Compound  System  Theory  Shortest Re-Re distance within the cluster [Å]  Shortest distance to a surface N atom [Å]  Net Bader charge on the cluster [e]  Net Hirshfeld spin moment on the cluster [μB]  Adhesion energy against the free cluster frozen in this shape (positive if bound) [eV]
GaN(10-10)-supported Re_2 cluster (bare support)  lowest flat-lying form  r2SCAN+rVV10  2.19  1.99  0.54  0.0  6.09